{"formula": "clean, distorted cubic TaN(100) surface", "case": "surface Ta atom (bonded to 5 N, and to Cl of the adsorbate; 0.7 Å below the adsorbate-free surface's top heavy atom; one of 2 alike) beside intact adsorbed MoCl5, adsorption density 0.65 nm⁻²", "xc": "r2SCAN+rVV10", "remark": "the thin slab distorts; the surface is metastable, as it has a lower form; may be in another magnetic state", "distance from Ta to its nearest bonded N neighbour [Å]": 2.15, "largest bonded Ta–N distance [Å]": 2.30, "Ta–Cl bond length to the adsorbate [Å]": 2.46}